Calculated properties

With r2SCAN + spin-orbit coupling, we obtain for Cu2GaAlTe4 [I-42m] (remark: The undoped crystal's own electrons and holes change the coefficient by 10 μV/K or more up to 10¹⁸ per cm³ at 600 K and up to 10¹⁹ at 900 K, and the second set's often at heavier doping and lower temperature too. Those values, of which some even have their sign reversed, hang on the gap, and on giving electrons and holes the same relaxation time. r2SCAN usually makes a gap too narrow. HSE06 gives these bands a gap of 0.88 eV) an intrinsic carrier density at 300 K of 4.2e+15 cm^-3, an intrinsic carrier density at 600 K of 5.8e+17 cm^-3 and an intrinsic carrier density at 900 K of 4.3e+18 cm^-3.
With r2SCAN + spin-orbit coupling, we obtain for BaAu₂SnSe₃S [#1] (remark: The undoped crystal's own electrons and holes change the coefficient by 10 μV/K or more up to 10¹⁸ per cm³ at 900 K, and the second set's often at heavier doping and lower temperature too. Those values hang on the gap, and on giving electrons and holes the same relaxation time. r2SCAN usually makes a gap too narrow. HSE06 gives these bands a gap of 1.29 eV) a conductivity-to-relaxation-time ratio (undoped, most conductive direction, 600 K) of 0.00085 ×10¹⁸ per Ω m s, a conductivity-to-relaxation-time ratio (undoped, most conductive direction, 900 K) of 0.030 ×10¹⁸ per Ω m s, a second-largest eigenvalue of the σ/τ tensor at zero doping and 600 K of 0.00061 ×10¹⁸ per Ω m s, a second-largest eigenvalue of the σ/τ tensor at zero doping and 900 K of 0.020 ×10¹⁸ per Ω m s, an undoped conductivity-to-relaxation-time ratio in the third most conductive principal direction at 600 K of 0.00059 ×10¹⁸ per Ω m s and an undoped conductivity-to-relaxation-time ratio in the third most conductive principal direction at 900 K of 0.019 ×10¹⁸ per Ω m s.
Calculations on Ba3Fe3Se7 [P63mc] with r2SCAN+rVV10 yield a ΔE_f of -1.35 eV/atom.
With PBEsol + spin-orbit coupling, we obtain for C11b Hf₂Cu a plasma energy ħω_p along a of 3.7 eV and a ħω_p,c of 2.8 eV.
With r2SCAN + spin-orbit coupling, we obtain for holes in Nd2O2(O2) [C2/m] a maximum S²σ/τ at 300 K of 24 ×10¹⁰ W/(m K² s), a maximum S²σ/τ at 600 K of 42 ×10¹⁰ W/(m K² s) and a maximum S²σ/τ at 900 K of 47 ×10¹⁰ W/(m K² s).
With r2SCAN meta-GGA, we obtain for Cu₂ZnF₈ [#14] a square root of the per-axis mean-square displacement (MSD) of Cu at 298 K of 0.101 Å, a square root of the per-axis mean-square displacement (MSD) of Zn at 298 K of 0.104 Å and a square root of the per-axis mean-square displacement (MSD) of F at 298 K of 0.135 Å.
With r2SCAN and r2SCAN+rVV10, we obtain for MgGaAlTe2Se2 [P1] a max. EO coefficient r_ij of 6.61 pm/V, a largest EO figure of merit n³r of 110 pm/V and a maximum electro-optic figure of merit n³r/ε (ε along the field) of 12.2 pm/V.
Calculations on the S 2p core level of PbS [#63] (reference: 2H-TaS2, in space group 194) with r2SCAN meta-GGA yield a binding energy with respect to the top of the valence band of 160.27 eV, a BE shift of -0.54 eV, a core-level shift in the initial-state approximation of -0.56 eV and a screening contribution to the core-level shift of 0.03 eV.
With r2SCAN meta-GGA, we obtain for CaTi(PO₄)₂ [#12] (remark: has imaginary modes) a maximum imaginary frequency in the phonon spectrum (given as negative) of -64 1/cm, a highest phonon frequency ω_max of 1219 1/cm and a highest zone-center longitudinal optical phonon frequency of 1219 1/cm.
Calculations on Ga₂SeS₂ [#44] (at 300 K) with r2SCAN meta-GGA yield a percentage ratio of third-order to harmonic forces under classical thermal sampling of 18, a percentage contribution of four-phonon processes to the scattering of heat-carrying phonons of 17 and a percentage of lattice thermal conductivity from wave-like tunnelling of 1.
Calculations on Sc₃PtZn₂ [#164] with PBEsol + spin-orbit coupling yield a plasma energy ħω_p along a of 3.9 eV and a ħω_p,c of 3.1 eV.
Calculations on GaGeSe [#166] (at 300 K) with r2SCAN+rVV10 yield a lattice contribution to the thermal conductivity parallel to a of 20 W/mK, a b-axis lattice thermal conductivity of 20 W/mK and a κ_L along c of 2.2 W/mK.
With r2SCAN meta-GGA, we obtain for Mg₂C₃ [#58] a ΔE_f of 0.06 eV/atom. As measured, Mg2C3 (Pnnm) has a formation enthalpy of 79.5 kJ/mol (298 K).
Calculations on CsCl-type YbZn with r2SCAN meta-GGA yield a plasma frequency of 4.4 eV, a Fermi-surface rms of the electron group velocity of 0.44 ×10⁶ m/s, an electron–phonon coupling-weighted log-average phonon energy ħω_log of 10 meV, an α²F(ω)/ω-weighted RMS phonon energy of 12 meV, a λ⟨(ħω)²⟩ of 22 meV² and a phonon energy ħω where cumulative λ(ω) reaches λ/2 of 12 meV.
Calculations on CuIn₅Se₈ [#111] (at 300 K) with r2SCAN+rVV10 yield a lattice contribution to the thermal conductivity parallel to a of 3.5 W/mK, a b-axis lattice thermal conductivity of 3.5 W/mK and a κ_L along c of 2.8 W/mK.
Calculations on electrons in ordered Mg₀.₅Zn₀.₅SnAs₂ [#82] with r2SCAN + spin-orbit coupling (remark: The undoped crystal's own electrons and holes change the coefficient by 10 μV/K or more up to 10¹⁸ per cm³ at 900 K, and the second set's often at heavier doping and lower temperature too. Those values hang on the gap, and on giving electrons and holes the same relaxation time. r2SCAN usually makes a gap too narrow. HSE06 gives these bands a gap of 0.93 eV) yield a maximum S²σ/τ at 300 K of 3.7 ×10¹⁰ W/(m K² s), a maximum S²σ/τ at 600 K of 13 ×10¹⁰ W/(m K² s) and a maximum S²σ/τ at 900 K of 27 ×10¹⁰ W/(m K² s).